DFT results

- 4H-SiC (space group P63mc), W on Si's site, 4H polytype, charge 0, spin 1, on the quasi-cubic site of Si, about C3v symmetry, nucleus: C with 3 Si at 1.86 to 1.87 Å and 1 W at 2.02 Å, 2.02 Å from the atom with the most spin, mean of 3 alike: HSE06 A$_{iso}$(¹³C) -12.3 MHz, b(¹³C) (where A∥ = a + 2b) 0.70 MHz, Voronoi spin population of the atom 0.050 electrons, s-projected spin magnetization within the atom's PAW sphere -0.004 electrons, site-projected net spin of p character (PAW sphere) -0.011 electrons